Formula; Theory; Remark; Result
Pt(111) on a SrMoO4(112) (scheelite structure) substrate; r2SCAN+rVV10; this method failed a lab check: a work of adhesion's change between two substrates; "work of separation 0.70 J/m²; work of adhesion (at most twice the metal's surface energy) 0.70 J/m²; contact angle 132 degrees"
AlxGa1−xN (x = 0.5625)/InxAl1−xN (x = 0.1875) interface, coherently strained to (0001)-oriented GaN; HSE06 with spin–orbit coupling; -; "electron barrier from the first layer into the second -0.375 eV; computed first layer's gap 4.217 eV"